DFT results

a-InGaZnO$_4$ (low density, 4.75 g/cc), Zn atom (bonded to 4 O; 3.53 Å from the defect) at an O vacancy holding two H (charge +2; as one H on metal and a hydroxyl; the missing O was bonded to 1 In, 1 Ga and 1 Zn; nearest metals Ga at 1.8 Å, In at 2.1 Å, Zn at 2.6 Å, Ga at 3.1 Å and Zn at 3.8 Å)
functional: HSE06 on r2SCAN geometries
remark: such values missed their lab check; a learned potential made the glass
⁶⁷Zn quadrupole coupling C_Q (eQV_zz/h): 28.0 MHz

α-quartz SiO2(0001) with 9.7 geminal silanols per nm², etch step (*O)2SiF2 + PF5(g) → (*O)SiF3 + *OPF4 (PF5 breaking the Si-O back bond), 1.44 nm² cell
functional: transition-state theory on HSE06-D3(BJ)//r2SCAN+rVV10 with a ωB97M-V cluster correction
remark: r2SCAN+rVV10 missed its lab check on barriers
log10 of the elementary-step rate per free surface site in s⁻¹ from the gas at p = 1 Torr and T = 25 °C: -46.5
log10 of the elementary-step rate per free surface site in s⁻¹ from the gas at p = 1 Torr and T = 250 °C: -26.9
log10 of the elementary-step rate per free surface site in s⁻¹ from the gas at p = 1 Torr and T = 600 °C: -16.3
log10 of the rate constant in s⁻¹ for reaction from the adsorbed state at 25 °C: -41.4
log10 of the rate constant in s⁻¹ for reaction from the adsorbed state at 250 °C: -19.4
log10 of the rate constant in s⁻¹ for reaction from the adsorbed state at 600 °C: -7.8

Si(100)-(2×1) surface made up of H–Si–Si–OH dimers with all OH groups on one side of the row, band of the antisymmetric C-H stretch of CH3 bonded to N (the higher in wavenumber of 2 such; 2 modes per cell) at the reacting site after the step O-H* + Hf(NEtMe)4 → O-Hf(NEtMe)3* + HNEtMe, 1.2 nm² per periodic cell
functional: rev-vdW-DF2
remark: not checked against measurements; the product may have lower forms
IR band intensity per simulation cell (electric field along the surface normal): 46 km/mol

gas-phase dissociative electron attachment e⁻ + Mo(MeCp) → Mo + MeCp⁻
functional: ωB97M-V//ωB97X-D3(BJ)
remark: not checked against measurements
E$_{th}$ (thermochemical, 0 K): 0.63 eV

zinc blende SiC, point defect $\mathrm{V_{Si}}$, most stable geometry for each charge state
functional: HSE
remark: the same atoms are lower as another defect; not checked against measurements
hydrostatic strain-induced shift in formation energy for charge state q = +1 at ΔV/V = -1.5%, with E$_F$ at the valence band maximum: 68 meV
hydrostatic strain-induced shift in formation energy for charge state q = +1 at ΔV/V = +1.5%, with E$_F$ at the valence band maximum: -81 meV
strain-induced change in formation energy of the defect in charge state +1 with the Fermi level at the valence band maximum, most favourable orientation, (001) biaxial strain of -2%: 116 meV
ΔE$_{form}$ (-1% strain, uniaxial stress ∥ [110], q = +1, E$_F$ at VBM, most stable orientation): 72 meV
ΔE$_{form}$ (+1% strain, uniaxial stress ∥ [110], q = +1, E$_F$ at VBM, most stable orientation): -29 meV

HfO$_2$ (space group P2$_1$/c), baddeleyite cell with a < b < c and β = 100°, tensile strain along [10$\bar{1}$] under uniaxial-stress conditions
functional: RPBE
remark: the same calculation in r2SCAN missed its lab check; the functionals may not fail in the same way; the crystal gives way abruptly
ideal tensile strength σ$_{ideal}$ at the first Cauchy stress maximum: 8.95 GPa

amorphous mixed oxide of indium, gallium and zinc in the atomic proportions 4:1:1, O atom (bonded to 2 In and 1 Ga; 3.46 Å from the defect) at interstitial H (charge -1; as a hydroxyl; nearest metals Ga at 2.5 Å, Zn at 2.7 Å, In at 2.7 Å, Zn at 3.1 Å and In at 3.2 Å)
functional: r²SCAN
remark: not checked against measurements; a learned potential made the glass; it may ionize in a larger cell; metals trap two of the electrons, and in HSE06 such forms are almost never as stable as charge +1; without the cell's charged background, about 0.2 eV higher per unit of positive charge; with the core hole its sign may differ
initial-state ΔBE(O 1s) vs. the O mean in the defect-free film: -0.46 eV
initial-state O 1s core-level shift (CLS) from the same atom's binding energy in the pristine structure: 0.15 eV

β-Si$_3$N$_4$, $\mathrm{Ge_{Si}}$-$\mathrm{C_{N}}$ associate, charge 0, spin 1/2, on the N site with 3 Si at a mean 1.73 Å, about Cs symmetry, nucleus: N with 3 Si at 1.74 to 1.75 Å, 2.84 Å from the atom with the most spin, mean of 2 alike
functional: PBEsol on HSE06 geometries
isotropic ¹⁴N hfcc: 6.21 MHz
axial part b of the ¹⁴N hyperfine interaction (A∥ = a$_{iso}$ + 2b): 4.13 MHz
quadrupolar coupling constant C$_Q$ for nitrogen-14: -1.66 MHz
Voronoi atomic spin population ρ: 0.078 electrons